compound, system, theory, remark, "absorption energy (S taken from gaseous H2S minus H2, negative if exothermic) [eV]", energy relative to S on the surface [eV]
atomic sulfur incorporated interstitially just below the Si-terminated (111) facet of CoSi2, "most stable subsurface site at depths of 2.58 to 5.16 Å, 2.0 S per nm²", BEEF-vdW on rescaled rev-vdW-DF2 geometries, "the same calculation in rev-vdW-DF2 missed its lab check on pure metals; the thin clean slab is slightly more stable with its upper planes slid; metastable, as a structure with a displaced host atom lies over 1 eV lower", 3.26, 4.25